According to r²SCAN, intermetallic Tc2FeAl in P4/mmm, no. 123 has a density of 8.61 g/cm3, a formation energy with respect to competing phases of 170 meV per atom, a cohesive energy E_c of 5.37 eV per atom and a density of states at the Fermi level of 0.52 per eV per atom.